{"compound": "GaAs(110), with one OH on each top Ga and one H on each top As", "system": "etch step *Ga + *OH + HBr(g) → *Ga-Br + H2O(g) (HBr turning OH into H2O), 1.35 nm² cell", "method": "HSE06-D3(BJ)//r2SCAN+rVV10", "remark": "not checked against measurements; a higher saddle may lie on the way; the saddle covers only a later part of the step; the surface is metastable, as it has a lower form", "forward activation energy, relative to the initial state (IS) [eV]": 0.08, "transition-state energy vs. reactants at infinite separation [eV]": -1.04, "overall energy barrier, desorption included (largest energy rise from any state to any later state) [eV]": 0.50}
{"compound": "Cu", "space_group": "Fm-3m", "system": "free-standing 2.32 nm thick (100) film, 13 atomic layers", "method": "RPBE on rescaled r2SCAN geometries", "remark": "not checked against measurements", "energy per atom relative to the bulk crystal at 0 K [eV per atom]": 0.079, "energy relative to bulk, normalised to the nominal surface area (T = 0 K) [J/m^2]": 1.22}
{"compound": "gas-phase reaction Ge(hmds)2 + H2O → Ge(hmds)(OH) + SiMe3(NHSiMe3)", "system": "hmds: bis(trimethylsilyl)amido", "method": "PBE0-D3(BJ)", "remark": "not checked against measurements", "molar enthalpy of reaction, Δ_rH_m, at 298 K [kJ/mol]": -38.1, "molar reaction entropy Δ_rS_m at 298 K and 1 bar [J/(mol K)]": 76}
{"compound": "asymmetric 61.9° grain boundary (1 -5 5)/(-7 -1 1) (Σ17) in CsCl-type NiAl", "method": "DFT-r2SCAN", "remark": "not checked against measurements", "interfacial energy of the grain boundary [J/m^2]": 1.22}
{"compound": "SiBr2CH3* dissociation to CH3* + SiBr2* on TaSi2(10-12)-Si", "method": "rev-vdW-DF2", "remark": "not checked against measurements", "reaction energy relative to isolated adsorbed species, without coadsorbate interactions [eV]": 0.14}
{"compound": "reaction Ir(CH2CHCHCH2)(Cp)* → Ir(Cp)* + CH2CHCHCH2* on Ir(111)", "method": "RPBE//rev-vdW-DF2", "remark": "this method puts whole depositions too far uphill", "reaction energy relative to isolated adsorbed species, without coadsorbate interactions [eV]": -2.45}
{"compound": "one cobalt atom on an unsupported 1H-phase NbS2 monolayer with one sulfur vacancy on the upper side", "method": "rev-vdW-DF2", "remark": "the same calculation in r2SCAN+rVV10 missed its lab check", "binding energy at the global-minimum site with respect to the free atom, positive if bound [eV]": 4.54, "energy at the top of the pass-through barrier, relative to the atom far from the sheet [eV]": -2.92, "adsorption energy at the most stable site relative to bulk Co, negative if more stable than the bulk [eV]": 0.63, "energy relative to bulk Co at the transition state for passing through [eV]": 2.25, "most favorable site energy, adatom on the perfect sheet as reference [eV]": 0.06, "transition-state energy for passing through the sheet, relative to an adatom on the pristine sheet [eV]": 1.68}
{"compound": "amorphous InGaZnO4 (cooled at 270 K/ps)", "system": "Zn atom (neighbours O at 1.92, 1.95, 2.07 and 2.13 Å; nearest metal Zn at 2.71 Å), defect-free, quenched sample 3", "method": "HSE06 ΔSCF on r2SCAN geometries", "remark": "not checked against measurements; a learned potential made the glass", "EB(Zn 2p) − ⟨EB(Zn 2p, defect-free film)⟩ [eV]": 0.25}